Relaxed structures from a DFT study of the recoil ejection of As from the surface of bare InAs(110)

They can include metastable forms, forms that only their symmetry keeps from distorting, and reference structures, such as a clean host or a free molecule. Many lattices were held, and may come from another functional. Learned potentials proposed many of the starting structures, and made any amorphous part.

A slab (30 As and 30 In atoms), relaxed in r2SCAN with the first 24 atoms held:
60
Lattice="12.9027 0 0 0 12.1648 0 0 0 23.1" pbc="T T F"
As 2.15 1.718 2.001
As 6.451 1.719 2
As 10.752 1.718 2.001
As 2.151 7.801 2
As 6.451 7.801 2
As 10.752 7.801 2
In 0 0.429 2.724
In 4.301 0.43 2.723
In 8.601 0.43 2.723
In 0 6.512 2.723
In 4.301 6.512 2.723
In 8.602 6.512 2.723
In 2.15 3.001 4.326
In 6.451 3 4.326
In 10.753 3.001 4.326
In 2.151 9.083 4.326
In 6.451 9.083 4.326
In 10.752 9.083 4.326
As 0 4.536 4.421
As 4.301 4.535 4.42
As 8.602 4.535 4.42
As 0 10.617 4.421
As 4.301 10.618 4.421
As 8.602 10.618 4.421
In 4.294 0 6.57
As 6.453 1.546 6.571
As 2.147 1.556 6.577
As 10.758 1.555 6.576
In 0 6.076 6.571
In 4.294 6.078 6.572
In 8.606 6.078 6.573
As 2.147 7.634 6.573
As 6.45 7.628 6.571
As 10.754 7.634 6.574
In 0.002 12.159 6.572
In 8.612 12.162 6.572
As 4.305 4.543 8.728
As 8.591 4.542 8.728
As 12.898 4.536 8.725
As 4.304 10.625 8.722
As 8.594 10.624 8.725
As 12.9 10.618 8.725
In 2.154 3.008 8.823
In 6.448 2.993 8.82
In 10.738 3.005 8.823
In 2.155 9.088 8.818
In 6.449 9.078 8.819
In 10.741 9.087 8.821
In 4.293 0.427 10.438
In 8.605 0.426 10.441
In 12.901 0.429 10.425
In 4.294 6.513 10.439
In 8.605 6.511 10.443
In 12.901 6.512 10.425
As 2.147 1.723 11.157
As 6.448 1.716 11.159
As 10.752 1.722 11.158
As 2.146 7.807 11.153
As 6.45 7.803 11.159
As 10.753 7.806 11.157
